zinc telluride [F$\bar{4}$3m, #216], nitrogen replacing tellurium, -1 charge state, 1 × 10²⁰ defects per cm³, excluding phonon scattering by free carriers by HSE06 (partly with r2SCAN force constants) + T-matrix and Boltzmann transport (remark: the same calculation in r2SCAN missed its lab check on dopants that give free carriers; the defect's scattering is probably a little low) => relative decrease in lattice thermal conductivity κ$_L$ at 300 K 31 %, defect-induced thermal resistivity at 300 K 25 m K/kW
indium gallium zinc oxide [R3m, #160], cobalt replacing indium, ordered model, q = +1, 1 unpaired electron(s), no phonon–free-carrier scattering, 1×10²⁰ cm⁻³ defects, direction-averaged by r2SCAN + T-matrix and Boltzmann transport (remark: this method missed its lab check on dopants that give free carriers; the defect's scattering is probably a little low; leaves out scattering by the defect's spin or reorientation; the change in the bonds probably reaches beyond the atoms calculated; the real, disordered material conducts heat much less well; probably a little high, from the phonon mesh) => relative decrease in lattice thermal conductivity κ$_L$ at 300 K 11 %, defect-induced thermal resistivity at 300 K 5.1 m K/kW
bixbyite In2O3 [Ia-3], Cd on In's site, C2-symmetric In site, charge -1, no free-carrier scattering, 1e20 defects/cm³ by PBEsol (partly with r2SCAN force constants) + T-matrix and Boltzmann transport (remark: the same calculation in r2SCAN missed its lab check on dopants that give free carriers; the defect's scattering is probably a little low) => relative decrease in lattice thermal conductivity κ$_L$ at 300 K 3.8 %, defect-induced thermal resistivity at 300 K 3.1 m K/kW
β-Ga2O3 [C2/m], Mo on Ga's site, tetrahedral Ga site, charge +1, 2 unpaired electrons, no free-carrier scattering, 1e20 defects/cm³, averaged over directions by r2SCAN + T-matrix and Boltzmann transport (remark: this method missed its lab check on dopants that give free carriers; the defect's scattering is probably a little low; leaves out scattering by the defect's spin or reorientation; probably a little high, from the phonon mesh) => relative decrease in lattice thermal conductivity κ$_L$ at 300 K 30 %, defect-induced thermal resistivity at 300 K 23 m K/kW
aluminum antimonide [F$\bar{4}$3m, #216], sodium replacing aluminum, -2 charge state, 1 × 10²⁰ defects per cm³, excluding phonon scattering by free carriers by PBEsol (partly with r2SCAN force constants) + T-matrix and Boltzmann transport (remark: the same calculation in r2SCAN missed its lab check on dopants that give free carriers; the defect's scattering is probably a little low; rough, as an atom is too loosely held to be harmonic) => relative decrease in lattice thermal conductivity κ$_L$ at 300 K 70 %, defect-induced thermal resistivity at 300 K 57 m K/kW
cubic gallium arsenide, nickel replacing gallium, charge q = 0, 2S = 3, n$_{def}$ = 1×10²⁰ cm⁻³ by r2SCAN + T-matrix and Boltzmann transport (remark: this method missed its lab check; leaves out scattering by the defect's spin or reorientation) => relative decrease in lattice thermal conductivity κ$_L$ at 300 K 15 %, defect-induced thermal resistivity at 300 K 4.2 m K/kW
diamond-cubic germanium, phosphorus interstitial, -1 charge state, 1 × 10²⁰ defects per cm³, excluding phonon scattering by free carriers by PBEsol (partly with r2SCAN force constants) + T-matrix and Boltzmann transport (remark: the same calculation in r2SCAN missed its lab check on dopants that give free carriers; rough, as its electronic state depends on the k-points; the host's gap nearly or wholly closes in this functional; rough, as an atom is too loosely held to be harmonic; sensitive to a small gap between the defect's levels) => relative decrease in lattice thermal conductivity κ$_L$ at 300 K 56 %, defect-induced thermal resistivity at 300 K 25 m K/kW
BN [F-43m], interstitial Zn, neutral, 1e20 defects/cm³ by HSE06 (partly with r2SCAN force constants) + T-matrix and Boltzmann transport (remark: the same calculation in r2SCAN missed its lab check; from a small supercell, whose images affect the defect strongly) => relative decrease in lattice thermal conductivity κ$_L$ at 300 K 75 %, defect-induced thermal resistivity at 300 K 3.3 m K/kW
monoclinic hafnium oxide [P2$_1$/c, #14], nitrogen replacing oxygen, threefold O site, charge +4, 1 unpaired electron, N relaxed off the site like an interstitial beside a vacancy, no free-carrier scattering, 1×10²⁰ cm⁻³, direction-averaged by HSE06 (partly with r2SCAN force constants) + T-matrix and Boltzmann transport (remark: the same calculation in r2SCAN missed its lab check on dopants that give free carriers; the defect's scattering is probably a little low; leaves out scattering by the defect's spin or reorientation; the host's anharmonic force constants fit less well than usual) => relative decrease in lattice thermal conductivity κ$_L$ at 300 K 27 %, defect-induced thermal resistivity at 300 K 29 m K/kW
zinc-blende GeSi, iridium replacing germanium, ordered approximant, 1×10²⁶ neutral defects/m³, unpaired electrons per defect: 1 by r2SCAN + T-matrix and Boltzmann transport (remark: this method missed its lab check; leaves out scattering by the defect's spin or reorientation; the real, disordered material conducts heat much less well) => relative decrease in lattice thermal conductivity κ$_L$ at 300 K 76 %, defect-induced thermal resistivity at 300 K 24 m K/kW
c-boron phosphide, chromium replacing boron, -1 charge state, 1 × 10²⁰ defects per cm³, excluding phonon scattering by free carriers by PBEsol (partly with r2SCAN force constants) + T-matrix and Boltzmann transport (remark: the same calculation in r2SCAN missed its lab check on dopants that give free carriers; from a small supercell, whose images affect the defect strongly) => relative decrease in lattice thermal conductivity κ$_L$ at 300 K 67 %, defect-induced thermal resistivity at 300 K 4.0 m K/kW
3C-SiC [F-43m], Y on Si's site, charge +1, 2 unpaired electrons, no free-carrier scattering, 1e20 defects/cm³ by PBEsol (partly with r2SCAN force constants) + T-matrix and Boltzmann transport (remark: the same calculation in r2SCAN missed its lab check on dopants that give free carriers; the defect's scattering is probably a little low; leaves out scattering by the defect's spin or reorientation; may not be converged in the phonon mesh; from a small supercell, whose images affect the defect strongly) => relative decrease in lattice thermal conductivity κ$_L$ at 300 K 68 %, defect-induced thermal resistivity at 300 K 4.4 m K/kW
monoclinic ZrO2 [P21/c], C on O's site, threefold O site, charge -2, no free-carrier scattering, 1e20 defects/cm³, averaged over directions by PBEsol (partly with r2SCAN force constants) + T-matrix and Boltzmann transport (remark: the same calculation in r2SCAN missed its lab check on dopants that give free carriers; the defect's scattering is probably a little low; the host's anharmonic force constants fit less well than usual) => relative decrease in lattice thermal conductivity κ$_L$ at 300 K 13 %, defect-induced thermal resistivity at 300 K 13 m K/kW
zinc-blende aluminum phosphide [F$\bar{4}$3m, #216], boron interstitial, +1 charge state, 1 × 10²⁰ defects per cm³, excluding phonon scattering by free carriers by r2SCAN + T-matrix and Boltzmann transport (remark: this method missed its lab check on dopants that give free carriers; the defect's scattering is probably a little low) => relative decrease in lattice thermal conductivity κ$_L$ at 300 K 55 %, defect-induced thermal resistivity at 300 K 12 m K/kW
rutile SnO2 [P42/mnm], interstitial Mg, charge +2, no free-carrier scattering, 1e20 defects/cm³, averaged over directions by PBEsol (partly with r2SCAN force constants) + T-matrix and Boltzmann transport (remark: the same calculation in r2SCAN missed its lab check on dopants that give free carriers; the defect's scattering is probably a little low) => relative decrease in lattice thermal conductivity κ$_L$ at 300 K 31 %, defect-induced thermal resistivity at 300 K 12 m K/kW
C [Fd-3m], Te on C's site, charge +1, 1 unpaired electron, no free-carrier scattering, 1e20 defects/cm³ by PBEsol (partly with r2SCAN force constants) + T-matrix and Boltzmann transport (remark: the same calculation in r2SCAN missed its lab check on dopants that give free carriers; leaves out scattering by the defect's spin or reorientation; from a small supercell, whose images affect the defect strongly) => relative decrease in lattice thermal conductivity κ$_L$ at 300 K 86 %, defect-induced thermal resistivity at 300 K 2.6 m K/kW
wurtzite aluminum nitride [P6$_3$mc, #186], cobalt interstitial, q = +1, S = 2/2, n$_{def}$ = 1×10²⁰ cm⁻³, without phonon–carrier scattering, orientational average by PBEsol (partly with r2SCAN force constants) + T-matrix and Boltzmann transport (remark: the same calculation in r2SCAN missed its lab check on dopants that give free carriers; the defect's scattering is probably a little low; leaves out scattering by the defect's spin or reorientation) => relative decrease in lattice thermal conductivity κ$_L$ at 300 K 56 %, defect-induced thermal resistivity at 300 K 4.0 m K/kW
zinc-blende InAs [F-43m], Bi on As's site, neutral, 1e20 defects/cm³ by HSE06 (partly with r2SCAN force constants) + T-matrix and Boltzmann transport (remark: the same calculation in r2SCAN missed its lab check) => relative decrease in lattice thermal conductivity κ$_L$ at 300 K 45 %, defect-induced thermal resistivity at 300 K 31 m K/kW
β-Si3N4 [P63/m], Al on Si's site, neutral, 1 unpaired electron, 1e20 defects/cm³, averaged over directions by HSE06 (partly with r2SCAN force constants) + T-matrix and Boltzmann transport (remark: the same calculation in r2SCAN missed its lab check; leaves out scattering by the defect's spin or reorientation; this method makes the pure crystal's conductivity far too high; a defect's relative effect may be much too large) => relative decrease in lattice thermal conductivity κ$_L$ at 300 K 40 %
α-gallium nitride, platinum replacing gallium, q = -1, S = 2/2, n$_{def}$ = 1×10²⁰ cm⁻³, without phonon–carrier scattering, orientational average by PBEsol (partly with r2SCAN force constants) + T-matrix and Boltzmann transport (remark: the same calculation in r2SCAN missed its lab check on dopants that give free carriers; the defect's scattering is probably a little low; leaves out scattering by the defect's spin or reorientation) => relative decrease in lattice thermal conductivity κ$_L$ at 300 K 73 %, defect-induced thermal resistivity at 300 K 12 m K/kW